First-principles data

Within DD-RSH-CAM, nickel replacing yttrium in trigonal YOF is found to have a nearest-neighbour Ni–O distance, charge state -2 of 1.99 Å, a displacement of Ni from the lattice site in charge state -2 of 1.02 Å, a nearest-neighbour Ni–O distance, charge state -3 of 2.01 Å and a displacement of Ni from the lattice site in charge state -3 of 1.15 Å.